| Formula | Symmetry | Functional | Result |
|---|---|---|---|
| AgAuS2 | C2/m | r2SCAN | V/N 21.1 A^3/atom |
| NdCu2Ge2 | I4/mmm | HSE06 | theoretical bandgap 0.00 eV |